Simulation summary

Task: estimate the r2SCAN result for Sc4AuZn3 (P4/mmm, no. 123).
Answer: formation energy from the elements -0.5 eV/atom

Q: What does r²SCAN+rVV10 give for C44H22F4N4 (P-1)?
A: The formation energy from the elements is 0.0 eV/atom.